Calculated properties

## In3Ga3AsSb5 (No. 8)
PBE+D3 results
formation energy: -0.16 eV per atom